Calculated properties

| Compound | Space group | Case | Method | Electron affinity [eV] |
|---|---|---|---|---|
| MgB9N | R-3m | (01-12) facet, outermost layer Mg (out of MgN), subsurface N (out of MgN) and B, from the bulk band edges | DFT-HSE06 | 2.77 |
| Ba2CoRuO6 | C2/m | (110) facet, outermost layer a half layer of Co, subsurface Ba, from the bulk band edges | DFT-HSE06 | 2.65 |
| double perovskite Sr2YSbO6 | - | (001) facet, outermost layer 2 O, subsurface YSb, from the bulk band edges | DFT-HSE06 | 0.75 |
| orthorhombic LiTiO(PO4) | - | (100) facet, outermost layer O, subsurface O, Ti, O2P and O, from the bulk band edges | DFT-HSE06 | 6.54 |
| Sr5As2OS | P4/mmm | (110) surface, ending in half a plane of Sr over Sr3As2OS, from the bulk band edges | r2SCAN+rVV10 | 0.97 |
| Mg2CdTe3 | Cc | (010) facet, outermost layer MgCdTe2, subsurface Mg2Te2, from the bulk band edges | r2SCAN+rVV10 | 3.61 |
| Te3SeO8 | P-1 | (100) facet, outermost layer O, subsurface O and Te, from the bulk band edges | DFT-HSE06 | 3.10 |
| BiAl2S4 | P4/nnc | (100) surface, ending in 2 S over BiAl2, from the bulk band edges | DFT-r2SCAN | 3.92 |